Calculated properties

Mn2Al3Ga3 (Cmm2)
functional: PBEsol+DMFT
computed band gap E_g: 0.00 eV

La3Ag2NiGa2Sn (Amm2)
functional: DFT-r2SCAN
lattice parameter a: 4.203 Å
lattice constant b: 12.99 Å
c: 7.656 Å
density ρ: 7.544 g cm⁻³
mean distance to the closest neighbouring atom: 2.863 Å

AlB2-type molybdenum diboride
functional: DFT-PBEsol
DOS within ~0.2 eV of E_F: 0.483 states/eV per atom
Fermi velocity averaged over the Fermi surface: 6.569 10⁵ m/s
isotropic shear modulus μ (Hill approximation): 172.2 GPa
Young's modulus (Voigt–Reuss–Hill average): 438.3 GPa
second-order elastic constant C11: 613.8 GPa
second-order elastic constant C12: 138.6 GPa
observed: MoB2 (phase not stated): Young's modulus 569 GPa

Ag2MgGeS2Se2 (Fmm2)
functional: DFT (LDA)
remark: doubtful: it includes the strain energy of another functional's geometry
formation enthalpy: -0.46 eV/atom

La2Ir3NiP4 (P-4m2)
functional: DFT-HSE06
DOS within ~0.2 eV of E_F: 0.338 states/eV per atom

PdCoO2 delafossite, ε_[0001] = +2%, uniaxial
functional: MACE-MPA-0 (machine-learned potential)
strain-induced change in total energy: 3.770 meV/atom
σ_uniaxial (tensile > 0): 5.385 GPa

ZnN2O6 (Pa-3), ε_[110] = -0.8%, uniaxial
functional: HSE06@PBE
computed band gap E_g: 5.52 eV

V7Rh (I4/mmm)
functional: MACE-MPA-0 (machine-learned potential)
volume per atom: 13.4 Å3/atom

NaCl-type scandium monoselenide, -4.5% equibiaxial strain in (111), other strain components zero
functional: DFT-r2SCAN
DOS within ~0.2 eV of E_F: 0.523 states/eV per atom
Fermi velocity averaged over the Fermi surface: 7.196 10⁵ m/s
strain-induced change in total energy: 56.25 meV/atom
avg. in-plane stress (+ = tension): -10.65 GPa

PbAu2SiS4 (I222)
functional: DFT-r2SCAN
CBM effective mass: 0.53 m_e

CoAg2AuIn2 (P3m1)
functional: PET-OMat-S (machine-learned potential)
volume per atom: 18.1 Å3/atom

AgAlGeO4 (I-4), biaxially strained by +2.4% in the (001) plane
functional: DFT-PBEsol
computed direct band gap: 1.000 eV